When Si2GeSn in Pmm2 is calculated with PBEsol, the formation energy per atom is 0.1 eV/atom. We ran PBEsol on HgCdSSe in R3m, no. 160 (remark: without LO-TO splitting) and found that its top zone-centre optical mode is 249 cm⁻¹. We ran MACE-MPA-0 (machine-learned potential) on NiPt2Fe in P4/mmm, no. 123 (+1.2% uniaxial strain along [001]) and found that its volume per atom is 14 Å^3/atom. We ran PBEsol on ordered W0.5Mo0.5Co3 in P-6m2, no. 187 (at 5 GPa) and found that its cell parameter a is 5.012 Å, its unit-cell parameter c is 4.013 Å, its ρ is 12.04 g/cm³, its average nearest-neighbor distance ⟨dNN⟩ is 2.447 Å, its shortest W nearest-neighbour distance is 2.503 Å and its first-shell W bond distance (max.) is 2.506 Å.